Calculated properties

hybrid DFT (HSE06) run on β-PbO2 (P42/mnm), C substituting for O, 12.5% C finished: calculated HOMO-LUMO gap = 0.000 eV
PBEsol+DMFT run on Mn2CoB2 (Cmmm), Ni substituting for Mn, 25% Ni finished: maximum long-time d-shell magnetic moment in the paramagnetic phase = 1.499 μ_B, instantaneous d-shell moment (maximum over sites) = 2.335 μ_B
TM run on Ge2Si10H3, two-dimensional (2D) nanosheet finished: calculated minimum vertical band gap = 1.253 eV
DFT-PBEsol run on AuAsTe (P-1, No. 2) finished: V/N = 24.1 A^3/atom
rVV10 run on CuB2C8N8 (C2/m), sheet, 1 layer finished: cleavage energy E_cl = 0.43 J/m2
r2SCAN+SOC run on PtPd5(100) surface (C2/m, No. 12), 9.0 Å film finished: near-Fermi-level density of states (DOS, window half-width ≈ 0.2 eV) = 1.848 states/eV per atom
DFT-PBEsol run on Hf3ZrO8 (Pmm2, No. 25), neutral Zr_i center, 24-atom cell, from the pure elements finished: ΔE_f = 3.19 eV
hybrid DFT (HSE06) run on AuSn (Pnma), (001) surface, 11.1 Å film finished: near-Fermi-level density of states (DOS, window half-width ≈ 0.4 eV) = 0.410 states/eV per atom
hybrid DFT (HSE06) run on Cs3NaAu2As2 (Pm, No. 6) finished: average bond length from Cs to its 15 closest atoms = 4.007 Å
hybrid DFT (HSE06) run on Sc3Zr(11-20) surface (P-6m2, No. 187), 8.1 Å film finished: near-Fermi-level density of states (DOS, window half-width ≈ 0.2 eV) = 1.058 states/eV per atom
DFT (r2SCAN) run on NbPt12Zn3 (P4/mmm, No. 123) finished: near-Fermi-level density of states (DOS, window half-width ≈ 0.4 eV) = 0.634 states/eV per atom
DFT (r2SCAN) run on MgAu3Cu (C2/c, No. 15), Pb_Mg center, 1 in 6 finished: unit cell dimension a = 4.844 Å, b lattice parameter = 14.71 Å, cell parameter along the c axis = 4.837 Å, average bond length at the dopant site (12 nearest neighbors) = 2.995 Å, volumetric strain based on volume per atom = 2.657 %
DFT (r2SCAN) run on Ga3AlN2P2 (P1), neutral N vacancy (site 3 of 4), 32-atom cell, from the pure elements finished: ΔE_f = 2.31 eV
HISS run on Ba3MoO6(010) surface (C2/m, No. 12), 12.1 Å film (remark: doubtful: the cells may differ in a second way, such as a distortion that only some of them made, so their differences needn't come from the stated change) finished: electron affinity χ = 1.60 eV
optB88-vdW run on LaRhIn2 (Cmcm, No. 63) finished: near-Fermi-level density of states (DOS, window half-width ≈ 0.2 eV) = 0.459 states/eV per atom
MACE-MPA-0 (machine-learned potential) run on NiSe2, neutral Se vacancy in a sheet, 36-atom cell, Se-rich finished: ΔE_f = 0.76 eV
r2SCAN+D4 run on Ba6NO3F2 (C2/m, No. 12), neutral Vac_O center (site 1 of 2), 36-atom cell, from the pure elements finished: ΔE_f = 6.49 eV
DFT (r2SCAN) run on CaAl4O7 (calcium dialuminate) (C2/c, No. 15), Cu_Al center (site 2 of 2), 1 in 16 finished: net spin magnetic moment per cell = 2 μ_B, largest atomic spin magnetic moment = 0.989 μ_B
DFT (r2SCAN) run on SnGe2Si2 (C2/m), (110) surface, 8.0 Å film, hydrogen-capped finished: electron affinity χ = 3.20 eV
rev-vdW-DF2 run on Ca3Pt7Zn2 (C2/m, No. 12), neutral Vac_Pt center (7-fold site), 36-atom cell finished: near-Fermi-level density of states (DOS, window half-width ≈ 0.4 eV) = 0.497 states/eV per atom
DFT (r2SCAN) run on MgCd2Zn2S5 (Imm2, No. 44) finished: formation enthalpy = -1.05 eV/atom
DFT (r2SCAN) run on Rb2TaCl6 (Fm-3m, No. 225) finished: calculated VBM–CBM gap = 0.00 eV
DFT (r2SCAN) run on LaZnAl (Pnma), (100) surface, 11.5 Å film finished: specific surface energy = 1.27 J/m2
hybrid DFT (HSE06) run on Be2SeTe (I-42d, No. 122), Bi_Te center, 1 in 16 (remark: doubtful: it includes the strain energy of another functional's geometry) finished: ΔE_sub = 2.87 eV
PET-OMat-S (machine-learned potential) run on In9Sn2Bi (P4/mmm, No. 123), neutral Sn_In center (site 2 of 4), 24-atom cell, from the pure elements (remark: doubtful: it relaxed to a cell whose proportions differ from the given one's by over 8%) finished: ΔE_f = 0.00 eV
EAM (force field) run on Ta3W2Mo3(100) surface (Immm, No. 71), 8.0 Å film finished: specific surface energy = 2.62 J/m2
hybrid DFT (HSE06) run on In4AlPAs4 (I-4m2, No. 119), Zn_In center (next to 2 As and 2 P), 1 in 12 (remark: doubtful: it includes the strain energy of another functional's geometry) finished: ΔE_sub = 0.95 eV
DFT-PBEsol run on TiRhGe(10-10) surface (P63/mmc, No. 194), 11.2 Å film finished: workfunction = 4.97 eV
DFT (r2SCAN) run on Al6P4AsSb (Pm), neutral As interstitial, 48-atom cell, from the pure elements finished: ΔE_f = 3.30 eV
MACE-MPA-0 (machine-learned potential) run on SrNiAs2 (Cmcm, No. 63) finished: G_VRH = 30.16 GPa, Young's modulus (Voigt–Reuss–Hill average) = 79.23 GPa, ν (Hill average) = 0.313, polycrystalline longitudinal sound velocity = 4.283 km s⁻¹, transverse acoustic velocity v_T in polycrystalline form = 2.233 km s⁻¹, Debye temperature (elastic) = 272.6 K
r2SCAN+SOC run on TaRu3(0001) surface (R-3m, No. 166), 21.9 Å film finished: near-Fermi-level density of states (DOS, window half-width ≈ 0.2 eV) = 1.014 states/eV per atom
hybrid DFT (HSE06) run on MgIr2Sn2 (P-3m1, No. 164) finished: near-Fermi-level density of states (DOS, window half-width ≈ 0.2 eV) = 0.318 states/eV per atom